{"formula": "Fr4K2I5Cl", "sg": "P-3m1", "xc": "r2SCAN", "incompressibility [GPa]": 10}